DFT results

DFT-HSE06 predicts that CuInGe2P4 (I-4) has a theoretical band gap of 1.5 eV.
DFT-HSE06 predicts that Cs2Se2O5 (C2/c) has a theoretical band gap of 4.9 eV.
DFT-HSE06 predicts that BiPaO4 (R-3m) has a theoretical band gap of 4.3 eV.
DD-RSH-CAM with spin-orbit coupling gives ordered NaBr0.8Cl0.2 (R-3m) a theoretical band gap of 7.3 eV.